At the r2SCAN + T-matrix and Boltzmann transport level, the Mo_Zn defect in zinc oxide (1 × 10²⁰ cm⁻³ defects in the +3 charge state, 1 unpaired electron each, excluding scattering by free carriers) (remark: this method missed its lab check on dopants that give free carriers; the defect's scattering is probably a little low; leaves out scattering by the defect's spin or reorientation; the longest shear waves are probably too slow) shows a mode-averaged phonon-defect scattering rate at 0.5 THz with only the interatomic force constants (IFCs) perturbed of 0.17 ns⁻¹ and a mode-averaged phonon-defect scattering rate at 1 THz with only the interatomic force constants (IFCs) perturbed of 3.9 ns⁻¹.

At the r2SCAN + T-matrix and Boltzmann transport level, the C_i defect in gallium phosphide (1 × 10²⁰ cm⁻³ defects in the +1 charge state, 1 unpaired electron each, excluding scattering by free carriers) (remark: this method missed its lab check on dopants that give free carriers; the defect's scattering is probably a little low; leaves out scattering by the defect's spin or reorientation) shows a mode-averaged phonon-defect scattering rate at 0.5 THz with only the interatomic force constants (IFCs) perturbed of 0.042 ns⁻¹, a mode-averaged phonon-defect scattering rate at 1 THz with only the interatomic force constants (IFCs) perturbed of 0.82 ns⁻¹, a mode-averaged phonon-defect scattering rate at 1.5 THz with only the interatomic force constants (IFCs) perturbed of 6.4 ns⁻¹, a mode-averaged phonon-defect scattering rate at 2 THz with only the interatomic force constants (IFCs) perturbed of 46 ns⁻¹ and a mode-averaged phonon-defect scattering rate at 3 THz with only the interatomic force constants (IFCs) perturbed of 62 ns⁻¹.

At the HSE06 (partly with r2SCAN force constants) + T-matrix and Boltzmann transport level, the Ca_Zn defect in indium gallium zinc oxide (space group R3m) (ordered model, charge q = 0, n_def = 1×10²⁰ cm⁻³) (remark: the same calculation in r2SCAN missed its lab check; the real, disordered material conducts heat much less well) shows a mode-averaged phonon-defect scattering rate at 0.5 THz with only the interatomic force constants (IFCs) perturbed of 0.028 ns⁻¹, a mode-averaged phonon-defect scattering rate at 1 THz with only the interatomic force constants (IFCs) perturbed of 0.45 ns⁻¹ and a mode-averaged phonon-defect scattering rate at 1.5 THz with only the interatomic force constants (IFCs) perturbed of 4.0 ns⁻¹.

According to PBEsol (partly with r2SCAN force constants) + T-matrix and Boltzmann transport, the Cd_Si defect in β-silicon nitride (q = -2, n_def = 1 × 10²⁰ cm⁻³, no scattering by free carriers) (remark: the same calculation in r2SCAN missed its lab check on dopants that give free carriers; the defect's scattering is probably a little low; this method makes the pure crystal's conductivity far too high) has a mode-averaged phonon-defect scattering rate at 2 THz with only the interatomic force constants (IFCs) perturbed of 4.2 ns⁻¹, a mode-averaged phonon-defect scattering rate at 3 THz with only the interatomic force constants (IFCs) perturbed of 50 ns⁻¹, a mode-averaged phonon-defect scattering rate at 4 THz with only the interatomic force constants (IFCs) perturbed of 180 ns⁻¹, a mode-averaged phonon-defect scattering rate at 6 THz with only the interatomic force constants (IFCs) perturbed of 260 ns⁻¹, a mode-averaged phonon-defect scattering rate at 8 THz with only the interatomic force constants (IFCs) perturbed of 190 ns⁻¹ and a mode-averaged phonon-defect scattering rate at 12 THz with only the interatomic force constants (IFCs) perturbed of 140 ns⁻¹.

At the r2SCAN + T-matrix and Boltzmann transport level, the Zr_Al defect in aluminum antimonide (q = +1, n_def = 1 × 10²⁰ cm⁻³, no scattering by free carriers) (remark: this method missed its lab check on dopants that give free carriers; the defect's scattering is probably a little low) shows a mode-averaged phonon-defect scattering rate at 0.5 THz with only the interatomic force constants (IFCs) perturbed of 0.18 ns⁻¹, a mode-averaged phonon-defect scattering rate at 1 THz with only the interatomic force constants (IFCs) perturbed of 4.2 ns⁻¹, a mode-averaged phonon-defect scattering rate at 1.5 THz with only the interatomic force constants (IFCs) perturbed of 63 ns⁻¹, a mode-averaged phonon-defect scattering rate at 2 THz with only the interatomic force constants (IFCs) perturbed of 81 ns⁻¹ and a mode-averaged phonon-defect scattering rate at 3 THz with only the interatomic force constants (IFCs) perturbed of 47 ns⁻¹.

According to r2SCAN + T-matrix and Boltzmann transport, the Zn_i defect in gallium nitride (neutral point defects, number density 1·10²⁰ cm⁻³) (remark: this method missed its lab check) has a mode-averaged phonon-defect scattering rate at 1 THz with only the interatomic force constants (IFCs) perturbed of 0.076 ns⁻¹, a mode-averaged phonon-defect scattering rate at 1.5 THz with only the interatomic force constants (IFCs) perturbed of 0.43 ns⁻¹, a mode-averaged phonon-defect scattering rate at 2 THz with only the interatomic force constants (IFCs) perturbed of 1.7 ns⁻¹, a mode-averaged phonon-defect scattering rate at 3 THz with only the interatomic force constants (IFCs) perturbed of 20 ns⁻¹, a mode-averaged phonon-defect scattering rate at 4 THz with only the interatomic force constants (IFCs) perturbed of 110 ns⁻¹ and a mode-averaged phonon-defect scattering rate at 6 THz with only the interatomic force constants (IFCs) perturbed of 100 ns⁻¹.

According to PBEsol (partly with r2SCAN force constants) + T-matrix and Boltzmann transport, V on Al's site in alpha-Al2O3 (space group R-3c) (neutral, 2 unpaired electrons, 1e20 defects/cm³) (remark: the same calculation in r2SCAN missed its lab check; leaves out scattering by the defect's spin or reorientation; sensitive to a small gap between the defect's levels) has a mode-averaged phonon-defect scattering rate at 2 THz with only the interatomic force constants (IFCs) perturbed of 0.14 ns⁻¹, a mode-averaged phonon-defect scattering rate at 3 THz with only the interatomic force constants (IFCs) perturbed of 0.71 ns⁻¹, a mode-averaged phonon-defect scattering rate at 4 THz with only the interatomic force constants (IFCs) perturbed of 2.4 ns⁻¹, a mode-averaged phonon-defect scattering rate at 6 THz with only the interatomic force constants (IFCs) perturbed of 16 ns⁻¹, a mode-averaged phonon-defect scattering rate at 8 THz with only the interatomic force constants (IFCs) perturbed of 27 ns⁻¹ and a mode-averaged phonon-defect scattering rate at 12 THz with only the interatomic force constants (IFCs) perturbed of 54 ns⁻¹.

At the PBEsol (partly with r2SCAN force constants) + T-matrix and Boltzmann transport level, the Si_i defect in bixbyite indium oxide (q = +4, n_def = 1 × 10²⁰ cm⁻³, no scattering by free carriers) (remark: the same calculation in r2SCAN missed its lab check on dopants that give free carriers; the defect's scattering is probably a little low) shows a mode-averaged phonon-defect scattering rate at 0.5 THz with only the interatomic force constants (IFCs) perturbed of 0.40 ns⁻¹, a mode-averaged phonon-defect scattering rate at 1 THz with only the interatomic force constants (IFCs) perturbed of 8.5 ns⁻¹, a mode-averaged phonon-defect scattering rate at 1.5 THz with only the interatomic force constants (IFCs) perturbed of 63 ns⁻¹, a mode-averaged phonon-defect scattering rate at 2 THz with only the interatomic force constants (IFCs) perturbed of 120 ns⁻¹, a mode-averaged phonon-defect scattering rate at 3 THz with only the interatomic force constants (IFCs) perturbed of 170 ns⁻¹ and a mode-averaged phonon-defect scattering rate at 4 THz with only the interatomic force constants (IFCs) perturbed of 150 ns⁻¹.

According to HSE06 (partly with r2SCAN force constants) + T-matrix and Boltzmann transport, the C_i defect in beta-gallium oxide (q = +4, n_def = 1 × 10²⁰ cm⁻³, no scattering by free carriers) (remark: the same calculation in r2SCAN missed its lab check on dopants that give free carriers; the defect's scattering is probably a little low; the longest shear waves are probably too slow; rough, as a distortion around the defect is nearly unstable) has a mode-averaged phonon-defect scattering rate at 1 THz with only the interatomic force constants (IFCs) perturbed of 290 ns⁻¹.

According to r2SCAN + T-matrix and Boltzmann transport, the H_i defect in gallium antimonide (q = -1, n_def = 1 × 10²⁰ cm⁻³, no scattering by free carriers) (remark: this method missed its lab check on dopants that give free carriers; the defect's scattering is probably a little low) has a mode-averaged phonon-defect scattering rate at 0.5 THz with only the interatomic force constants (IFCs) perturbed of 0.098 ns⁻¹, a mode-averaged phonon-defect scattering rate at 1 THz with only the interatomic force constants (IFCs) perturbed of 2.9 ns⁻¹, a mode-averaged phonon-defect scattering rate at 1.5 THz with only the interatomic force constants (IFCs) perturbed of 48 ns⁻¹, a mode-averaged phonon-defect scattering rate at 2 THz with only the interatomic force constants (IFCs) perturbed of 51 ns⁻¹ and a mode-averaged phonon-defect scattering rate at 3 THz with only the interatomic force constants (IFCs) perturbed of 37 ns⁻¹.

At the PBEsol (partly with r2SCAN force constants) + T-matrix and Boltzmann transport level, P on Zn's site in zinc-blende ZnSe (space group F-43m) (charge +1, no free-carrier scattering, 1e20 defects/cm³) (remark: the same calculation in r2SCAN missed its lab check on dopants that give free carriers; the defect's scattering is probably a little low; from a small supercell, whose images affect the defect strongly) shows a mode-averaged phonon-defect scattering rate at 0.5 THz with only the interatomic force constants (IFCs) perturbed of 1.3 ns⁻¹, a mode-averaged phonon-defect scattering rate at 1 THz with only the interatomic force constants (IFCs) perturbed of 94 ns⁻¹, a mode-averaged phonon-defect scattering rate at 1.5 THz with only the interatomic force constants (IFCs) perturbed of 100 ns⁻¹, a mode-averaged phonon-defect scattering rate at 2 THz with only the interatomic force constants (IFCs) perturbed of 42 ns⁻¹ and a mode-averaged phonon-defect scattering rate at 3 THz with only the interatomic force constants (IFCs) perturbed of 18 ns⁻¹.

At the HSE06 (partly with r2SCAN force constants) + T-matrix and Boltzmann transport level, the C_i defect in boron nitride (space group F-43m) (1 × 10²⁰ cm⁻³ defects in the -1 charge state, 1 unpaired electron each, excluding scattering by free carriers) (remark: the same calculation in r2SCAN missed its lab check on dopants that give free carriers; the defect's scattering is probably a little low; leaves out scattering by the defect's spin or reorientation; from a small supercell, whose images affect the defect strongly) shows a mode-averaged phonon-defect scattering rate at 3 THz with only the interatomic force constants (IFCs) perturbed of 0.27 ns⁻¹, a mode-averaged phonon-defect scattering rate at 4 THz with only the interatomic force constants (IFCs) perturbed of 0.96 ns⁻¹, a mode-averaged phonon-defect scattering rate at 6 THz with only the interatomic force constants (IFCs) perturbed of 8.1 ns⁻¹, a mode-averaged phonon-defect scattering rate at 8 THz with only the interatomic force constants (IFCs) perturbed of 150 ns⁻¹, a mode-averaged phonon-defect scattering rate at 12 THz with only the interatomic force constants (IFCs) perturbed of 110 ns⁻¹ and a mode-averaged phonon-defect scattering rate at 16 THz with only the interatomic force constants (IFCs) perturbed of 94 ns⁻¹.